GGA-PBEsol predicts that ordered Si<sub>0.5</sub>Sn<sub>0.5</sub> in Cm (at 1.5 gigapascals) has a computed band gap of 0.00 eV.
rVV10 gives nitrogen(IV) oxide in P-1 a computed band gap of 2.27 eV.